Simulation summary

| Compound | System | Functional | Remark | Reaction threshold energy from thermochemistry at 0 K [eV] |
|---|---|---|---|---|
| the gas-phase dissociative ionization e⁻ + ZnMe(dmp) → ZnMe⁺ + dmp + 2 e⁻ | dmp: 3-dimethylaminopropyl | B2GP-PLYP-D3(BJ)//ωB97X-D3(BJ) | not checked against measurements | 10.55 |
| gas-phase negative ion formation via e⁻ + WOBr3 → WOBr2 + Br⁻ | - | ωB97M-V//ωB97X-D3(BJ) | not checked against measurements; a ground state's spin is unsure | -0.19 |
| the gas-phase ion-pair formation e⁻ + InH(OH)2 → InH(OH)⁺ + OH⁻ + e⁻ | - | CCSD(T)//ωB97X-D3(BJ) | not checked against measurements | 9.15 |
| gas-phase dissociative electron attachment e⁻ + SnMe(SiH3) → SnMe + SiH3⁻ | - | r2SCAN-D4//ωB97X-D3(BJ) | not checked against measurements | 0.78 |
| the gas-phase dissociative electron attachment e⁻ + BOF2 → BF2 + O⁻ | - | ωB97M-V//ωB97X-D3(BJ) | not checked against measurements | 4.32 |
| gas-phase electron-impact dissociative ionization FeI + e⁻ → Fe⁺ + I + 2e⁻ | - | ωB97M-V//ωB97X-D3(BJ) | not checked against measurements; includes a large, rough spin-orbit shift; a ground state's spin is unsure | 10.01 |
| electron-induced heterolytic dissociation SiF(NH3) → SiF⁻ + NH3⁺ in the gas phase | - | PBE0-D3(BJ)//ωB97X-D3(BJ) | not checked against measurements | 9.94 |
| ionizing collision of an electron with a free TaF4(NCO) molecule producing TaF3(NCO) + F⁺ + 2e | - | B2GP-PLYP-D3(BJ)//ωB97X-D3(BJ) | not checked against measurements | 23.34 |